Simulation summary

KBiS2 [P4122] / r²SCAN+rVV10 / E<sub>f</sub>: -0.89 eV atom⁻¹
GaAsBr [P6<sub>3</sub>/mmc] / r²SCAN+rVV10 / E<sub>f</sub>: -0.55 eV atom⁻¹
tin(IV) selenite (Sn(SeO<sub>3</sub>)<sub>2</sub>) [P2<sub>1</sub>/c] / r2SCAN / E<sub>f</sub>: -1.14 eV atom⁻¹
lithium gold nitride (Li3AuN4) [No. 164] / r2SCAN / E<sub>f</sub>: -0.31 eV atom⁻¹
VMoO<sub>5</sub>(OH) [P1] / r2SCAN / E<sub>f</sub>: -2.02 eV atom⁻¹
Ba2PdSiC6 [P-6m2] / r2SCAN / E<sub>f</sub>: -0.33 eV atom⁻¹
RbTl3Br3Cl [Pm-3m] / r2SCAN / E<sub>f</sub>: -1.27 eV atom⁻¹
BaSiN<sub>2</sub> [Cmce] / LDA / E<sub>f</sub>: -1.49 eV atom⁻¹
Sr<sub>2</sub>IrH<sub>6</sub> [Fm-3m] / r2SCAN / E<sub>f</sub>: -0.68 eV atom⁻¹
RaTaN<sub>2</sub> [P4/nmm] / r²SCAN+rVV10 / E<sub>f</sub>: -1.20 eV atom⁻¹
LiCaSiPN<sub>4</sub> [I-4] / r²SCAN+rVV10 / E<sub>f</sub>: -1.28 eV atom⁻¹
MgCoN [P-6m2] / r2SCAN / E<sub>f</sub>: -0.34 eV atom⁻¹